First-principles data

formula	symmetry	case	theory	remark	result
La1 N2 Ni2 Sr1	P-4m2	-	PET-OMat-S (machine-learned potential)	-	C44 31.45 GPa; Voigt-Reuss-Hill Poisson ratio ν_VRH 0.326; polycrystalline P-wave velocity 5.032 km/s; polycrystalline shear wave velocity 2.558 km/s; elastic Debye temperature θD 333.1 K
Al3 Co1 Mg2	P63/mmc	-	DFT-r2SCAN	-	room-temperature resistivity 26.4 μΩ·cm
ordered Li3Sb0.5As0.5	P-6m2	m/n superlattice, m = 1, n = 1	PBEsol+D3	-	formation energy from the elements -0.69 eV per atom
Al1 Fe1 Mn2	P4/mmm	with the lattice vectors of Mn2FeGa	WC	-	calculated VBM–CBM gap 0.00 eV
Al1 As3 Ga4 N2	C2	at 16 gigapascals	DFT-HSE06	-	d_max from Ga to its first coordination shell 1.938 Å; ΔV/V0 -11.02 %
tantalum disulphide (TaS2)	R-3m	[1-100] axis strained uniaxially by -2.4%	rVV10	-	lowest zone-centre optic mode frequency (negative when imaginary) 205.4 cm⁻¹
Ag2 Cl3 Cs1	Immm	-	DFT-PBEsol	-	polycrystalline shear wave velocity 1.317 km/s; elastic Debye temperature θD 147.3 K
InGaAlVAs4	Pm	+2.4% uniaxial strain along [100], other dimensions held	SevenNet-0 (machine-learned potential)	-	lowest zone-centre optic mode frequency (negative when imaginary) 47.27 cm⁻¹
Mn2Pb3Se2Te3	R3m	-	DFT (LDA)	not the ground state	calculated VBM–CBM gap 0.15 eV
Cd5STe4	R3m	-	DFT-HSE06	-	calculated direct band gap 1.123 eV
Hf1 Mg2 N4 Ta1	P2/m	-	DFT-r2SCAN	-	formation energy from the elements -1.45 eV per atom
Cu1 Ir1 Ti1	Cmcm	-	PET-OMAD-S (machine-learned potential)	without LO-TO splitting	highest phonon wavenumber at q = 0 (without LO–TO splitting) 276 cm⁻¹
Br4 Ge1 Na2	Cmmm	-	revTPSS	-	V/N 29.2 Å³ per atom
TaVN2	Pmm2	-	DFT-r2SCAN	-	mass density 11.10 g/cm3; mean nearest-neighbour (NN) spacing 2.138 Å; unit cell dimension a 2.776 Å; lattice parameter b 2.857 Å; cell parameter along the c axis 4.900 Å; mean bond length between the V site and its 6 nearest neighbours 2.133 Å
Ca4Au4BiSb3	P-43m	-	DFT-r2SCAN	-	formation energy from the elements -0.89 eV per atom
Cu2 S2 Se2 Sn1 Zn1	Fmm2	-	DFT (LDA)	-	formation energy from the elements -0.47 eV per atom